Computed values

| Compound | Space group | Method | Remark | Magnetization M [Bohr magnetons per atom] |
|---|---|---|---|---|
| tetragonal Fe5Pd | P4/mmm | r2SCAN meta-GGA | - | 2.4 |
| monoclinic WRh3As5 | P21/c | r²SCAN+rVV10 | - | 0.0 |
| Ni5Pt2 | C2/m | r2SCAN meta-GGA | - | 0.7 |
| IrZn4C3 | Pc | r2SCAN meta-GGA | - | 0.0 |
| Ga2O2(SeO3) | P-1 | r²SCAN+rVV10 | - | 0.0 |
| triclinic AgZn2InSe3S | P1 | r²SCAN+rVV10 | - | 0.0 |
| AlBO3 | Pbcn | r2SCAN meta-GGA | - | 0.0 |
| TiF4 | P21/c | r²SCAN+rVV10 | - | 0.0 |
| La4GdO7 | R-3m | r2SCAN meta-GGA | the magnetic order is undecided | 0.7 |
| monoclinic RePdP2 | C2/m | r²SCAN+rVV10 | - | 0.0 |
| cubic Th4AuAs3 | Pm-3m | r²SCAN+rVV10 | - | 0.0 |
| rhombohedral Y2TiSnO6 | R-3 | r²SCAN+rVV10 | - | 0.0 |
| tetragonal Sc2Ta2N | I4122 | r2SCAN meta-GGA | the magnetic order is undecided | 0.0 |
| LuFeBC | Pm | r2SCAN meta-GGA | - | 0.5 |
| monoclinic Sc4B3Bi | C2/m | r2SCAN meta-GGA | the magnetic order is undecided | 0.0 |
| orthorhombic LiMgH3 | Cmcm | r2SCAN meta-GGA | - | 0.0 |